DFT results

TaMoS4 [R3m], neutral S vacancy (site 2 of 4), 24-atom cell by vdW-DF-C09 → N(E) within ~0.4 eV of EF 0.219 states/eV per atom